Calculated properties

## Co segregated at the Σ9 (221)[1-10] symmetric tilt grain boundary in fcc Ir, substituting on the most compressed Ir site, one solute atom per 0.89 nm²
r²SCAN results
remark: this method missed its lab check
segregation energy relative to a substitutional site in bulk Ir (negative = favorable segregation): -0.09 eV